baddeleyite-type HfO$_2$, Pd$_{\mathrm{Hf}}$, net spin 1 μB at charge -1 and 0 μB at charge -2, in a metastable form at charge -2 by DD-r²SCAN (remark: a lower electronic state was found; such values missed their lab check) -> PL band width W(0 K) for electron capture by the -1 state 0.54 eV